Simulation summary

- Bi2 Li2 O4 Se2 Zr1 in I4/mmm: LDA+U theoretical smallest direct gap 1.915 eV
- Ag3 Ti2 in I4/mmm, under 15 GPa: rMS-RPBEl electronic DOS in a window of about ±0.2 eV centered on the Fermi energy 0.647 states/eV per atom, spin polarisation of the electronic states near the Fermi level 8.09 %, largest local spin magnetic moment μ_spin 0.724 μ_B